| Crystal | Space group | Case | Method | Remark | E_vac − E_VBM [eV] |
|---|---|---|---|---|---|
| Cs1 I3 Yb1 | Pnma | (100) face, 8.6 Å slab | HSE06 | 4f levels left out | 6.8 |
| Ca4 In1 Sb1 | P4/mmm | (101) face, 12.9 Å slab | MS-PBEl | - | 2.3 |
| As1 O5 Ta1 | P4/n | (100) face, 10.0 Å slab | r2SCAN | - | 8.0 |
| Cu1 O3 V1 | Cm | (010) face, 6.3 Å slab | r2SCAN | - | 5.0 |